Calculated properties

[SCAN+rVV10] AgScInAl (Pmmm), +1.5% axial strain in the [010] direction: computed band gap = 0.00 eV